Calculated properties

ordered Mg₀.₅Zn₀.₅SiN₂ [No. 7]
functional: GGA-PBEsol
remark: doubtful: it includes the strain energy of another functional's geometry
mixing energy relative to MgSiN₂ and ZnSiN₂ in the Pna21 structure: -3.125 meV atom⁻¹